Crystal, Symmetry, Method, ΔE(VB1–VB2) [eV]
Sr₈As₅I, "I4̄, #82", r2SCAN+rVV10, 0.00
Sr3P6O6N8, P-3, DFT-r2SCAN, 0.79
C4H2N5O6Rb, Pc, r2SCAN+rVV10, 0.00
Y3GaTe6, Cmc21, r2SCAN+rVV10, 0.14
CaMgZn₂O₄, "I4̄2m, #121", DFT-r2SCAN, 0.14
K₂Y₂SnS₆, "C2/m, #12", r2SCAN+rVV10, 0.01
KYMo₂O₈, "Pbcn, #60", DFT-r2SCAN, 0.00
BaCa₂BiAs, "P4mm, #99", r2SCAN+rVV10, 0.00
CdBeS2, Pmc21, DFT-r2SCAN, 0.23
C₆H₁₈N₈O₆S₂, "P1̄, #2", r2SCAN+rVV10, 0.00
ZnBe₂Cl₆, "C2/c, #15", DFT-r2SCAN, 0.00
FrNd(SO4)2, P-3, DFT-r2SCAN, 0.00
PbGeF6, R-3, DFT-r2SCAN, 0.94
ordered Cs₁.₅Rb₀.₅AgP, "Pm, #6", r2SCAN+rVV10, 0.45
Ag₂MgTiS₄, "I4̄, #82", DFT-r2SCAN, 0.46
elpasolite Cs₂KYF₆, -, DFT-r2SCAN, 0.00
monoclinic lithium indium phosphate, -, DFT-r2SCAN, 0.00
KSbSe₂, "P1̄, #2", r2SCAN+rVV10, 0.03
Cs₄Hg₃F₁₀, "I4/mmm, #139", DFT-r2SCAN, 0.00
C₂₄H₁₈N₆, "P1̄, #2", r2SCAN+rVV10, 0.44
KLa₂CuSe₄, "Cmcm, #63", r2SCAN+rVV10, 0.01
NHS2O4F2, P21, r2SCAN+rVV10, 0.00
BaAl₂O(BO₃)₂, "R32, #155", DFT-r2SCAN, 0.00
dipotassium rhodizonate (KC₃O₃), -, DFT-r2SCAN, 0.00
NH₄Sm(C₂O₄)(SO₄)·H₂O, "P2₁/c, #14", r2SCAN+rVV10, 0.00
Cs₂SiH₄F₂, "C2/m, #12", DFT-r2SCAN, 2.12
LaAcH₆, "R3̄m, #166", DFT-r2SCAN, 2.39
Nd3ScO6, R-3, DFT-r2SCAN, 0.00
C₁₃H₈AgF₃N₂O₃S₂, "P1̄, #2", r2SCAN+rVV10, 0.12
Fr₃Sb₂Cl₉, "P3̄m1, #164", r2SCAN+rVV10, 1.90
Ca(SH)2, P-3m1, r2SCAN+rVV10, 0.00
LiAgMgF4, Imma, DFT-r2SCAN, 0.06